r²SCAN gives lithium tetrafluoroaurate in C2/c a mean Bader charge on lithium atoms of 0.92 e, a mean Bader charge on gold atoms of 1.57 e and a mean Bader charge on fluorine atoms of -0.62 e.

r2SCAN+U+rVV10 predicts that NaTl3MnCl6 in R-3c has an electric field gradient Vzz at Mn of -0.59 ×10²¹ V/m², a quadrupole asymmetry parameter for manganese of 0.00, a Mn NQCC (absolute value) of 4.68 MHz, a highest zero-field quadrupole resonance frequency of the Mn nuclei of 1.41 MHz, an electric field gradient Vzz at Cl of 4.14 ×10²¹ V/m² and a quadrupole asymmetry parameter for chlorine of 0.09.